* SnC7 [P-43m]: GGA-PBE B_0 265 GPa
* Sc2InGaN4 [Cmmm]: HSE theoretical bandgap energy 1.39 eV
* barium plumbate (BaPbO3) [Imma], under uniaxial strain of -1% in the [100] direction: GGA-PBE (remark: doubtful: the gap is so narrow that the bands may be inverted) effective mass of electrons 0.68 m_0
* Pb2TiSnO6 [Amm2]: LDA+U effective mass of electrons 0.48 m_0